Crystal & Case & Method & Remark & Excess energy over a mechanical mixture of 0.875 perovskite BaTiO3 and 0.125 perovskite BaZrO3 [meV per formula unit] \\
\hline
BaTiO3 (perovskite, 8 f.u. cell, 1 Zr in place of Ti) & fully optimized at 0 GPa & DFT (LDA) & not checked against measurements & 12.9 \\